{"compound": "gaseous CoCp(SMe2)⁺", "system": "quartet, cation of: (cyclopentadienyl)(dimethyl sulfide)cobalt", "method": "PBE0-D3(BJ)//ωB97X-D3(BJ)", "remark": "the doublet is spin-contaminated, so the true gap may differ much", "electronic energy of the doublet relative to the quartet [eV]": 0.52}